Simulation summary

monoclinic ordered MgSi0.5Ge0.5O3 (Cm) was studied in mBJ, where its CBM effective mass equals 0.51 m0.